Computed values

cubic Y$_{2}$O$_{3}$ in #206, vacancy-mediated Ga diffusion on the Y sublattice, path: the lowest for long-range travel, charge -3 by DFT (r2SCAN) (remark: not checked against measurements) => migration barrier 2.30 eV
F$_{2}$ adsorbed on the clean Al(111) surface, coverage 0.91 per nm², reacted: split into 2 × F (on Al), 1 F-F bond opened by r2SCAN+rVV10 => work function shift upon adsorption 0.78 eV
reaction intermediate along the gas-phase insertion pathway from Ga(CH$_{3}$)$_{3}$ and SiHCl to Ga(SiHClCH$_{3}$)(CH$_{3}$)$_{2}$, singlet, whose only reacting bonds are the old Ga-C and the new Si-C, off the path by ωB97X-D3(BJ) => S − S(separated reactants) at 298 K and 1 bar -171.7 J/(mol K), r_Ga–Cl (extra reactant–reactant bond) 2.29 Å, bond order (Mayer) of the additional Ga···Cl bonding interaction between the reactants 0.61, net charge of the first reactant fragment from Hirshfeld population analysis 0.16 e
α-quartz SiO$_{2}$ in #154, complex of an Al substitutional on Si and an O monovacancy, M$_{tot}$ = 1 μ_B at q = 0, M$_{tot}$ = 0 μ_B at q = -1 by DFT (r2SCAN) (remark: one charge is never the lowest (negative U); such energies were too low in their lab check) => vertical PL energy, conduction band electron captured by the defect at q = 0 1.70 eV, vertical photoionisation energy for electron release from charge state -1 5.42 eV, vertical emission energy for radiative hole capture at charge state -1 1.19 eV, E$_{opt}$ (vertical), hole photoionization to the valence band from charge 0 4.91 eV
a single Cl adatom on Cu(110) by r2SCAN+rVV10 (remark: this method missed its lab check on barriers) => adatom migration barrier for hopping in the most favorable direction 0.199 eV
free-standing single-layer graphene, one impact of a neutral 50 eV Ar atom, θ$_{i}$ = 55° from the normal, impact parameters b$_{1}$ = 1.92 Å and b$_{2}$ = 1.27 Å (both top-layer C), T$_{s}$ = 0 K, at F$_{max}$ on the projectile by PBEsol on r2SCAN geometries (remark: not checked against measurements; one trajectory, not a mean) => potential energy with respect to the substrate at rest and the projectile at infinite separation 10.10 eV
Ru in #194, periodically ordered alloy containing 1 Os_Ru per 16 Ru lattice sites, Ru$_{15}$Os (P$\bar{6}$m2), uncharged cell, stretched in the [0001] direction with all other strains free to relax by DFT (r2SCAN) => elastic strain energy per atom under a tensile strain of 10.4% 222.6 meV per atom, elastic strain energy per atom under a tensile strain of 10.9% 240.0 meV per atom, elastic strain energy per atom under a tensile strain of 12.5% 296.0 meV per atom, elastic strain energy per atom under a tensile strain of 15% 381.3 meV per atom
amorphous phase of In-Ga-Zn-O with 10:1:1 cation stoichiometry, O atom (bonded to 2 In and 1 Zn; to 3 In and 1 Zn without the defect; 3.30 Å from the defect) at an O vacancy (charge +2; the missing O was bonded to 2 In and 1 Zn; nearest metals Zn at 1.7 Å, In at 2.5 Å, In at 2.6 Å, In at 3.4 Å and In at 3.5 Å) by DFT (r2SCAN) (remark: such values missed their lab check; a learned potential made the glass) => C_Q (e²qQ/h) of ¹⁷O 4.84 MHz, asymmetry η$_{Q}$ of the quadrupole coupling tensor 0.25
reaction Cu(hfac)(vtms)(g) + 3/2 [AlI3]2(g) + 7/2 H2(g) → CuAl2(s) + Al(hfac)I2(g) + vtms(g) + 7 HI(g), hfac: hexafluoroacetylacetonate, vtms: vinyltrimethylsilane, SiC5H12 by CCSD(T) with measured sublimation enthalpies and rev-vdW-DF2's formation energy of the solid => change in enthalpy on reaction, ΔH, at 298 K 6.09 eV
the reaction Ta(CH3)3Cl2* + Al* → Ta(CH3)3Cl* + AlCl* on Al-terminated Al3Ta(110) precovered with 17.2 Al per nm², 1.4 nm² cell by r2SCAN+rVV10//rev-vdW-DF2 (remark: the same calculation in rev-vdW-DF2 missed its lab check on clean surfaces' barriers; a lower path, on which other bonds change too, may exist) => E$_{a}$ relative to separately adsorbed reactants 0.44 eV
heterobilayer of HfSSe over ZrS$_{2}$, stacked AbC BaC, with atomic planes Se, Hf, S from the bottom up in the upper layer, stacking sequence read from the bottom up, capital letters denote anions, lattice-matched by strain by rev-vdW-DF2 with spin-orbit coupling (remark: not checked against measurements) => energy of the valence band top at the Gamma point measured from the vacuum level above -5.764 eV, proportion of the valence-band-edge state localised in layer 1 from the bottom 0.00 %, proportion of the valence-band-edge state localised in layer 2 from the bottom 100 %, conduction band minimum at M relative to the top vacuum level -5.521 eV, layer 1 contribution to the CBM (layers counted from the bottom) 98 %, layer 2 contribution to the CBM (layers counted from the bottom) 2 %
reaction AlH3(N(CH3)3)* → AlH2(N(CH3)3)* + H* on Rh(111) precovered with 1.9 acac per nm², 1.57 nm² cell, acac: acetylacetonate by RPBE//rev-vdW-DF2 (remark: it may split as it lands; the top lies below the separated reactants or products) => E$_{a}$ from the adsorbed reactant -0.08 eV
monoclinic ZrO$_{2}$ in #14, Tc substitutional on Zr, M$_{tot}$ = 1 μ_B at q = -2, M$_{tot}$ = 2 μ_B at q = -3 by DFT (r2SCAN) (remark: the spin is unsure; a lower electronic state was found; one charge is never the lowest (negative U); one vibration describes it poorly; one charge would lose its carrier to a band; the host also self-traps holes; from an extrapolated curve; such barriers missed their lab check, and real ones can be far lower) => Marcus barrier for hole capture in charge state -3 0.82 eV
bare (001) surface of C54-TiSi$_{2}$, surface Si atom (bonded to 4 Ti and Si, and to Ti of the adsorbate; 0.1 Å above the adsorbate-free surface's top heavy atom) beside reacted TiCp(NMe2)3 (split into C6H18N3Ti (on Si and Ti) and C5H5 (on Ti)), at a coverage of 0.64/nm² by PBEsol ΔSCF on r2SCAN+rVV10 geometries (remark: its lab check passed, but had no case like this; the thin slab distorts; the surface is metastable, as it has a lower form; other products may be lower) => binding energy of the Si 2p3/2 photoemission line (zero at the Fermi level, calibrated using one measured line) 99.23 eV, Si 2p3/2 CLS relative to the substrate component 0.07 eV
GaN (10$\bar{1}$0) surface, bare before adsorption, with 8.1 × 10¹⁴ F atoms/cm² adsorbed, lateral cell area of 0.99 nm² by r2SCAN+rVV10 (remark: a rebuilt layer, which a real surface needn't reach) => change in vacuum level on surface modification, aligned to the potential in the slab interior 1.76 eV
amorphous indium gallium oxide with an atomic In:Ga ratio of 1:1, O atom (bonded to 4 In at 2.15 to 2.30 Å), undefected host, quenched structure no. 7 by DFT (r2SCAN) (remark: such values missed their lab check; a learned potential made the glass) => C_Q (e²qQ/h) of ¹⁷O 2.78 MHz, asymmetry η$_{Q}$ of the quadrupole coupling tensor 0.68